| formula | symmetry | system | functional | result |
|---|---|---|---|---|
| orthorhombic Ga₂GeO₅ | Pnnm | Sn_Ga center (6-fold site), substitution level 1/8 | r2SCAN | substitution energy E_sub 2.55 eV |
| triclinic CuSiF₆ | P-1 | - | r2SCAN | net magnetic moment μ 0.12 μB/atom |
| rhombohedral BaCu₂Al | R-3m | - | r2SCAN | density of states N(E) averaged over approximately EF ± 0.2 eV 0.478 states/eV per atom; mean Fermi velocity ⟨vF⟩ 6.078 10⁵ m/s |
| orthorhombic AgGaS₂ | Pmn2₁ | (100) surface plane, 7.8 Å thick | SevenNet-0 (machine-learned potential) | surface energy 0.15 J m⁻² |
| wurtzstannite Cu₂ZnSnS₄ | - | Br_S center (site 1 of 3), substitution level 1/16 | PBEsol | substitution energy E_sub 0.67 eV |
| trigonal La₂PbI₂ | P-3m1 | two-dimensional (2D) nanosheet, 2 layers thick | r2SCAN+D3(BJ) | electron affinity 4.04 eV |
| cubic NiBi₂ | Pa-3 | (110) surface plane, 9.2 Å thick | PBEsol | work function Φ 4.08 eV |
| hexagonal IrCo₂Ni | P-6m2 | (11-20) surface plane, 3.9 Å thick | LDA | work function Φ 4.72 eV |